When AlIr5V6O24 (Imm2) is calculated with HSE06 hybrid DFT, the magnetic moment is 0.00 μB/atom. We ran linear response in r2SCAN on NaCaGa4P4 (P-3m1) (spin-orbit: if heavy) and found that its r2SCAN e-ph coupling parameter λ (incl. SOC correction, if any) is 0.55. When LiDy4Al2TaO12 (P-1) is calculated with r2SCAN+rVV10, the bulk modulus B is 175 GPa. When the (211) surface of Li2Ti3Pd2AuIn3 (I-4m2) is calculated with r2SCAN meta-GGA (remark: may be polar), the surface energy is 1.57 J/m2. We ran r2SCAN meta-GGA on ZnBe3Te4 (Cm) and found that its magnetic moment is 0.00 μB/atom. We ran r2SCAN+U on Lu2CrSbO7 (Imma) (temperature: 300) and found that its relative weight of four-phonon processes in the scattering of heat-conducting phonons at 300 K (r2SCAN+U Boltzmann transport) is 18.1 % and its phonon mean free path at 50% cumulative lattice thermal conductivity at 300 K (BTE, r2SCAN+U) is 10.1 nm. We ran a fit to the RPA's screening (on r2SCAN's bands) on Si2O3Se (Ima2) and found that its screening wavenumber is 1.24 Å⁻¹. We ran r2SCAN meta-GGA on Sr5In2Se6 (R-3m) and found that its V/N is 30.4 A^3/atom.